DFT results

We ran r²SCAN+rVV10 on adsorbed Pd cluster of size n = 4 on Ag(111) (lowest-energy structure found, unreacted with the surface) (remark: this method missed its lab check; rests on an intact structure that is metastable against reacting with the surface) and found that its island binding energy per atom with respect to well-separated adatoms (> 0 if bound) is 0.48 eV, its E_(N−1) + E1 − EN (adsorbed clusters and isolated adatom) is 0.76 eV, its cohesive energy per atom of the adsorbed cluster, including its bonding to the surface, vs. free atoms (positive = bound) is 3.55 eV and its energy to split into supported clusters of 2 and 2 atoms is 1.06 eV. When Nb_5 cluster on α-cristobalite SiO2(101) functionalized with F at 4.9 per nm² (lowest-energy structure found, unreacted with the surface) is calculated with GGA-PBEsol (remark: the same calculation in r2SCAN+rVV10 missed its lab check; rests on an intact structure that is metastable against reacting with the surface), the island binding energy per atom with respect to well-separated adatoms (> 0 if bound) is 4.37 eV, the E_(N−1) + E1 − EN (adsorbed clusters and isolated adatom) is 5.74 eV, the formation energy per metal atom (reference: bulk metal) is 2.92 eV and the energy to split into supported clusters of 3 and 2 atoms is 5.38 eV. We ran rev-vdW-DF2 on Co_3 on Si(100)-(2×1) fully terminated by Cl at one Cl per dimer atom (most stable isomer identified, with any surface reaction) (remark: the same calculation in r2SCAN+rVV10 missed its lab check; an atom lies within the surface; the lowest form lies wholly beneath the top layer; it reacts with the surface, and a lower structure may well be missing) and found that its island binding energy per atom with respect to well-separated adatoms (> 0 if bound) is 0.39 eV, its formation energy per metal atom (reference: bulk metal) is 0.74 eV and its cohesive energy per atom of the adsorbed cluster, including its bonding to the surface, vs. free atoms (positive = bound) is 4.43 eV. We ran r²SCAN+rVV10 on a 6-atom tin nucleus on the clean TaC(100) surface (lowest-energy structure found, unreacted with the surface) (remark: this method missed its lab check; a larger cell may hold a lower, longer shape) and found that its island binding energy per atom with respect to well-separated adatoms (> 0 if bound) is -0.01 eV, its E_(N−1) + E1 − EN (adsorbed clusters and isolated adatom) is -0.03 eV, its cohesive energy per atom of the adsorbed cluster, including its bonding to the surface, vs. free atoms (positive = bound) is 3.68 eV, its energy to split into supported clusters of 4 and 2 atoms is -0.12 eV and its energy to split into supported clusters of 3 and 3 atoms is -0.18 eV. We ran RPBE on Cu_6/F-TiN(111) (full F layer on the next N sites) (lowest-energy structure found, unreacted with the surface) (remark: the same calculation in r2SCAN+rVV10 missed its lab check; the intact adatom is only metastable; an idealized termination) and found that its island binding energy per atom with respect to well-separated adatoms (> 0 if bound) is 1.70 eV. When Co_2 cluster on the bare (111) surface of bixbyite In2O3 (most stable isomer identified, with any surface reaction) is calculated with rev-vdW-DF2 (remark: the same calculation in r2SCAN+rVV10 missed its lab check; it reacts with the surface, and a lower structure may well be missing), the island binding energy per atom with respect to well-separated adatoms (> 0 if bound) is 0.07 eV, the formation energy per metal atom (reference: bulk metal) is 1.45 eV and the cohesive energy per atom of the adsorbed cluster, including its bonding to the surface, vs. free atoms (positive = bound) is 3.72 eV. When a 6-atom Pd cluster on monolayer MoTe2 (lowest form found, unreacted with the surface) is calculated with GGA-PBEsol (remark: the same calculation in r2SCAN+rVV10 missed its lab check), the island binding energy per atom with respect to well-separated adatoms (> 0 if bound) is 0.24 eV, the E_(N−1) + E1 − EN (adsorbed clusters and isolated adatom) is 0.49 eV, the formation energy per metal atom (reference: bulk metal) is 1.25 eV and the cohesive energy per atom of the adsorbed cluster, including its bonding to the surface, vs. free atoms (positive = bound) is 3.19 eV. We ran r²SCAN+rVV10 on Sb_5 on Ru(0001) with every fcc hollow filled by H (lowest-energy structure found, unreacted with the surface) (remark: this method missed its lab check; includes the adatoms' reaction with the surface's H; a larger cell may hold a lower, longer shape) and found that its island binding energy per atom with respect to well-separated adatoms (> 0 if bound) is -0.18 eV and its E_(N−1) + E1 − EN (adsorbed clusters and isolated adatom) is -0.33 eV. We ran GGA-PBEsol on adsorbed Mg cluster of size n = 4 on Cu(100) (lowest-energy structure found, unreacted with the surface) (remark: the same calculation in r2SCAN+rVV10 missed its lab check) and found that its island binding energy per atom with respect to well-separated adatoms (> 0 if bound) is 0.08 eV, its formation energy per metal atom (reference: bulk metal) is -0.33 eV, its cohesive energy per atom of the adsorbed cluster, including its bonding to the surface, vs. free atoms (positive = bound) is 2.05 eV and its energy to split into supported clusters of 2 and 2 atoms is 0.09 eV. When a 4-atom Zn cluster on monolayer WS2 (lowest form found, unreacted with the surface) is calculated with HSE06+D3(BJ)//r²SCAN+rVV10 (remark: the same calculation in r2SCAN+rVV10 missed its lab check), the island binding energy per atom with respect to well-separated adatoms (> 0 if bound) is 0.07 eV, the cohesive energy per atom of the adsorbed cluster, including its bonding to the surface, vs. free atoms (positive = bound) is 0.46 eV and the energy to split into supported clusters of 2 and 2 atoms is 0.47 eV. When a supported W cluster (5 atoms) on clean TiO2(110) in the rutile structure (lowest-energy structure found, unreacted with the surface) is calculated with rev-vdW-DF2 (remark: the same calculation in r2SCAN+rVV10 missed its lab check; rests on an intact structure that is metastable against reacting with the surface; depends on the slab's thickness), the island binding energy per atom with respect to well-separated adatoms (> 0 if bound) is 1.95 eV, the E_(N−1) + E1 − EN (adsorbed clusters and isolated adatom) is 3.40 eV and the energy to split into supported clusters of 3 and 2 atoms is 4.42 eV. We ran r²SCAN+rVV10 on Mn_4 cluster on the clean distorted cubic TaN(100) surface (lowest-energy structure found, unreacted with the surface) (remark: this method missed its lab check; rests on an intact structure that is metastable against reacting with the surface; the slab's magnetism may be an artefact; a soft, vacancy-free slab, unlike the real crystal) and found that its island binding energy per atom with respect to well-separated adatoms (> 0 if bound) is 0.53 eV and its E_(N−1) + E1 − EN (adsorbed clusters and isolated adatom) is 0.55 eV. We ran r²SCAN+rVV10 on 6-atom Bi nanocluster on adsorbate-free beta-Si3N4(0001) (lowest-energy structure found, unreacted with the surface) (remark: this method missed its lab check; a larger cell may hold a lower, longer shape; the surface is metastable, as it has a lower form) and found that its island binding energy per atom with respect to well-separated adatoms (> 0 if bound) is 0.77 eV, its E_(N−1) + E1 − EN (adsorbed clusters and isolated adatom) is 1.40 eV, its cohesive energy per atom of the adsorbed cluster, including its bonding to the surface, vs. free atoms (positive = bound) is 3.60 eV, its energy to split into supported clusters of 4 and 2 atoms is 0.42 eV and its energy to split into supported clusters of 3 and 3 atoms is 0.13 eV. We ran GGA-PBEsol on a supported Zn_2 cluster on a single layer of MoSe2 (lowest-energy structure found, unreacted with the surface) (remark: the same calculation in r2SCAN+rVV10 missed its lab check) and found that its island binding energy per atom with respect to well-separated adatoms (> 0 if bound) is 0.13 eV, its E_(N−1) + E1 − EN (adsorbed clusters and isolated adatom) is 0.27 eV, its formation energy per metal atom (reference: bulk metal) is 1.28 eV and its cohesive energy per atom of the adsorbed cluster, including its bonding to the surface, vs. free atoms (positive = bound) is 0.31 eV. When Pt_2 on unpassivated Ge(100) p(2×2) (buckled-dimer reconstruction) (most stable isomer identified, with any surface reaction) is calculated with rev-vdW-DF2 (remark: the same calculation in r2SCAN+rVV10 missed its lab check; may include a change of the surface itself; an atom lies within the surface; it reacts with the surface, and a lower structure may well be missing), the island binding energy per atom with respect to well-separated adatoms (> 0 if bound) is 0.01 eV and the formation energy per metal atom (reference: bulk metal) is 0.01 eV. We ran rev-vdW-DF2 on a 5-atom Zn cluster on monolayer h-BN (lowest form found, unreacted with the surface) (remark: the same calculation in r2SCAN+rVV10 missed its lab check; a larger cell may hold a lower, longer shape) and found that its island binding energy per atom with respect to well-separated adatoms (> 0 if bound) is 0.14 eV, its E_(N−1) + E1 − EN (adsorbed clusters and isolated adatom) is 0.14 eV, its formation energy per metal atom (reference: bulk metal) is 0.84 eV, its cohesive energy per atom of the adsorbed cluster, including its bonding to the surface, vs. free atoms (positive = bound) is 0.26 eV and its energy to split into supported clusters of 3 and 2 atoms is 0.49 eV. We ran RPBE on a 3-atom rhenium nucleus on the clean TiC(100) surface (lowest-energy structure found, unreacted with the surface) (remark: the same calculation in r2SCAN+rVV10 missed its lab check) and found that its island binding energy per atom with respect to well-separated adatoms (> 0 if bound) is 0.73 eV, its E_(N−1) + E1 − EN (adsorbed clusters and isolated adatom) is 1.41 eV, its formation energy per metal atom (reference: bulk metal) is 2.33 eV and its cohesive energy per atom of the adsorbed cluster, including its bonding to the surface, vs. free atoms (positive = bound) is 4.71 eV. We ran r²SCAN+rVV10 on an adsorbed Sn 3-mer on O-modified W(110) (2×1 adlayer, θ = 1/2, threefold-coordinated sites) (lowest-energy structure found, unreacted with the surface) (remark: this method missed its lab check) and found that its island binding energy per atom with respect to well-separated adatoms (> 0 if bound) is 0.00 eV, its E_(N−1) + E1 − EN (adsorbed clusters and isolated adatom) is -0.02 eV and its cohesive energy per atom of the adsorbed cluster, including its bonding to the surface, vs. free atoms (positive = bound) is 3.59 eV. We ran r²SCAN+rVV10 on a supported Ni_3 cluster on 1L PtSe2 (1T polytype) (lowest-energy structure found, unreacted with the surface) (remark: this method missed its lab check; rests on an intact structure that is metastable against reacting with the surface) and found that its island binding energy per atom with respect to well-separated adatoms (> 0 if bound) is 0.20 eV, its E_(N−1) + E1 − EN (adsorbed clusters and isolated adatom) is 0.55 eV, its formation energy per metal atom (reference: bulk metal) is 1.94 eV and its cohesive energy per atom of the adsorbed cluster, including its bonding to the surface, vs. free atoms (positive = bound) is 2.91 eV. When the Fe_n cluster (n = 3) on a clean wurtzite ZnO(10-10) slab (lowest-energy structure found, unreacted with the surface) is calculated with rev-vdW-DF2 (remark: the same calculation in r2SCAN+rVV10 missed its lab check; rests on an intact structure that is metastable against reacting with the surface), the island binding energy per atom with respect to well-separated adatoms (> 0 if bound) is 0.82 eV, the E_(N−1) + E1 − EN (adsorbed clusters and isolated adatom) is 1.59 eV, the formation energy per metal atom (reference: bulk metal) is 1.80 eV and the cohesive energy per atom of the adsorbed cluster, including its bonding to the surface, vs. free atoms (positive = bound) is 3.24 eV. We ran HSE06+D3(BJ)//r²SCAN+rVV10 on Pd2 supported on 4H-SiC(0001) with one H bonded to every surface Si atom (most stable isomer identified, with any surface reaction) (remark: the same calculation in r2SCAN+rVV10 missed its lab check; it reacts with the surface, and a lower structure may well be missing) and found that its island binding energy per atom with respect to well-separated adatoms (> 0 if bound) is 0.42 eV and its cohesive energy per atom of the adsorbed cluster, including its bonding to the surface, vs. free atoms (positive = bound) is 2.85 eV. When a 5-atom tin nucleus on the clean GaAs(110) surface (lowest-energy structure found, unreacted with the surface) is calculated with r²SCAN+rVV10 (remark: this method missed its lab check; the flat form isn't level), the island binding energy per atom with respect to well-separated adatoms (> 0 if bound) is 0.46 eV, the E_(N−1) + E1 − EN (adsorbed clusters and isolated adatom) is 0.75 eV, the cohesive energy per atom of the adsorbed cluster, including its bonding to the surface, vs. free atoms (positive = bound) is 3.12 eV and the energy to split into supported clusters of 3 and 2 atoms is 1.03 eV. When Mo_6 on clean hexagonal La2O3(0001) (lowest-energy structure found, unreacted with the surface) is calculated with rev-vdW-DF2 (remark: the same calculation in r2SCAN+rVV10 missed its lab check), the island binding energy per atom with respect to well-separated adatoms (> 0 if bound) is 3.29 eV, the E_(N−1) + E1 − EN (adsorbed clusters and isolated adatom) is 4.42 eV, the formation energy per metal atom (reference: bulk metal) is 2.29 eV, the cohesive energy per atom of the adsorbed cluster, including its bonding to the surface, vs. free atoms (positive = bound) is 4.47 eV, the energy to split into supported clusters of 4 and 2 atoms is 3.63 eV and the energy to split into supported clusters of 3 and 3 atoms is 4.09 eV. When the m-HfO2(-111)-supported Re_6 cluster (bare support) (lowest-energy structure found, unreacted with the surface) is calculated with GGA-PBEsol (remark: the same calculation in r2SCAN+rVV10 missed its lab check; rests on an intact structure that is metastable against reacting with the surface; a cluster changed between flat and heaped in this method; the flat form isn't level), the island binding energy per atom with respect to well-separated adatoms (> 0 if bound) is 3.30 eV, the E_(N−1) + E1 − EN (adsorbed clusters and isolated adatom) is 3.72 eV, the energy to split into supported clusters of 4 and 2 atoms is 5.23 eV and the energy to split into supported clusters of 3 and 3 atoms is 5.38 eV.